Calculated properties

At the HSE06 ΔSCF on r2SCAN+rVV10 geometries level, a surface Hf atom (bonded to 6 O; 0.9 Å below the adsorbate-free surface's top heavy atom) beside reacted SiMe3(NHSiMe3) (split into C3H10NSi (on Hf) and C3H9Si (on O)) on pristine (001) facet of m-HfO2 (coverage 0.95 per nm²) (remark: its lab check passed, but had no case like this; the surface is metastable, as it has a lower form; other products may be lower; less sure for a transition metal in a compound) shows a Hf 4f7/2 relative binding energy (substrate line set to zero) of -0.15 eV.